Calculated properties

N12-SX predicts that the (10$\bar{1}$0) surface plane of 2H-cuprous aluminate (P6$_3$/mmc) (film thickness 9.9 Å) has an ionisation energy of 5.2 eV. optB88-vdW gives a neutral V$_{Ru}$ center (4-fold site) in Nb$_3$Ru$_5$B$_2$ (P4/mbm) (40-atom simulation cell, with respect to the elemental phases) (remark: doubtful: it includes the strain energy of another functional's geometry) an E$_f$ of 2.3 eV. MACE-MPA-0 (machine-learned potential) gives a neutral V$_{W}$ center in Ta$_3$W$_2$Mo$_4$ (P$\bar{3}$m1) (36-atom simulation cell, with respect to the elemental phases) an E$_f$ of 4.1 eV. r2SCAN+D3(BJ)-ATM gives a neutral O vacancy (site 1 of 4) in Ag3As2O8 (P-1) (26-atom cell) an electronic density of states near the Fermi level (within about 0.4 eV) of 0.324 states/eV per atom. SG4 gives a neutral W vacancy in VW2B2 (P4/mbm) (30-atom cell, from the pure elements) (remark: doubtful: it includes the strain energy of another functional's geometry) an E$_f$ of 3.5 eV. LAK predicts that NaRaAgAs2 (F222) has an electronic density of states near the Fermi level (within about 0.4 eV) of 0.107 states/eV per atom. r2SCAN+rVV10 predicts that the (110) surface of Tl2S2Te (Cmc21) (17.8 Å film) (remark: doubtful: it includes the strain energy of another functional's geometry) has a surface energy σ of 0.4 J/m^2. DFT-PBEsol gives the (10-11) surface of CaTiO3 (R-3) (8.7 Å film) an electron affinity χ of 1.4 eV. hybrid DFT (HSE06) gives Ir$_4$Bi$_3$SbSe$_4$ (R3) a ρ of 12.31 g/cm^3, an average nearest-neighbor distance of 2.579 angstrom, a unit-cell parameter a of 8.848 angstrom, a c of 10.94 angstrom, a mean interatomic distance between bismuth and its 4 nearest neighbouring atoms of 2.688 angstrom and a mean interatomic distance between antimony and its 4 nearest neighbouring atoms of 2.625 angstrom. WC gives a (0001) film of Ag3Cu (about 9 Å thick) an electronic density of states near the Fermi level (within about 0.2 eV) of 0.226 states/eV per atom. DD-r2SCANH predicts that MgInSiN$_3$ (Cc) has a computed VBM–CBM gap of 3.9 eV. DFT (r2SCAN) predicts that the (010) surface of GdF3 (Pnma) (10.4 Å film) has a largest single-site spin moment (m$_{max}$) of 6.941 μ_B. DFT-PBEsol predicts that a neutral O$_{i}$ center in Sr$_2$MgAu$_4$Ge$_3$ (P$\bar{4}$m2) (30-site supercell) has an electronic density of states near the Fermi level (within about 0.4 eV) of 0.375 states/eV per atom. DFT (LDA) predicts that the (001) surface of Cs2PdH2 (Pnnm) (10.8 Å film) has an ionisation energy of 3.2 eV. HSEsol gives B$_2$CS (I$\bar{4}$2d) a computed E$_g$^dir of 2.128 eV. TPSSh predicts that MgY$_2$HfO$_6$ (R3) has a computed largest gap near E$_F$ of 5.793 eV and a computed HOMO-LUMO gap of 5.793 eV.